Calculated properties

thermal ALD of ZrSi2 on Si-terminated ZrSi2(021) (axes c < a < b) from ZrCl4, then SiHCl3, then H2, doses: 10 Pa for 2 s then 100 Pa for 10 s then 100 Pa for 10 s, with 5 s purges by a mean-field microkinetic model on rev-vdW-DF2 (worse than guessing on published processes) (remark: this model missed its lab check; some by-products' volatility is assumed; saturation is unsure, as dense layers rebuild the surface; no growth of ZrSi2, with solid ZrCl3 favoured; that may be false, as this functional puts deposition too far uphill) => net Si atom uptake per ALD cycle at 100 °C 0.00 atoms/nm², net Zr atom uptake per ALD cycle at 100 °C 0.00 atoms/nm², net Si atom uptake per ALD cycle at 200 °C -0.12 atoms/nm², net Zr atom uptake per ALD cycle at 200 °C -0.062 atoms/nm²